Q: What does HSEsol give for Mn2Zr2CSi2 in I4/mmm?
A: The net magnetic moment μ is 1.04 μB per atom.

Q: What does DFT-r2SCAN give for pyrite-type GeN2 in Pa-3 (-1% uniaxial strain along [111])?
A: The median optical excitation energy is 8.829 eV, the strain energy per atom is 1.735 meV per atom and the uniaxial tensile stress (negative in compression) is -6.342 GPa.